DFT results

| compound | system | functional | remark | result |
|---|---|---|---|---|
| reaction 2 NH* → NH2* + N* on N-terminated ε-TaN(10-11) | - | harmonic transition-state theory on r2SCAN+rVV10//rev-vdW-DF2 | the same calculation in rev-vdW-DF2 missed its lab check on barriers; a much lower path may exist | log10 of the forward rate coefficient in s⁻¹ per surface site at 200 °C, for unit coverages of the reactants -8.6; log10 of the forward rate coefficient in s⁻¹ per surface site at 300 °C, for unit coverages of the reactants -4.9; log10 of the forward rate coefficient in s⁻¹ per surface site at 400 °C, for unit coverages of the reactants -2.4; log10 of the reverse rate coefficient in s⁻¹ per surface site at 300 °C, for unit coverages of the reacting species 1.1 |
| the aqueous reaction H3PO4 + Si(OH)3(OSiF(OSi(OH)3)2) → SiF(OSi(OH)3)2(OP(O)(OH)2) + Si(OH)4 | undissociated molecules at 1 mol/L in pure water, no explicit solvent | PBE0-D3(BJ)/SMD//B3LYP-D4 | checked against only a few measurements | G(products) − G(reactants) at 25 °C 1.5 kJ/mol |
| 180° ferroelectric domain wall lying in the (31-40) plane of wurtzite AlP | IDB* model, kink interval 3½ cells, step mechanism: kink motion, biaxial strain (in the plane perpendicular to the polarization axis): +3% | LDA on r2SCAN+rVV10 geometries | not checked against measurements | areal energy density of the domain wall 184.5 mJ/m²; barrier to domain-wall propagation by one step, whole wall moving together 96.6 mJ/m² |
| an adlayer of CN on Si-terminated tetragonal MoSi2(112) | 1.24 nm² cell | RPBE//rev-vdW-DF2 | not checked against measurements; the surface itself rearranges; may be far too high, as forms that rebuild the surface were set aside | ΔEf per adsorbate at θ = 11.3 nm⁻² (ref. CH4(g), NH3(g), H2(g)) 3.40 eV |